Computed values

We ran r2SCAN on Bi1 In1 Na2 Te4 (No. 10) and found that its lowest optical phonon frequency at Γ (imaginary shown as negative) is 37.56 cm-1.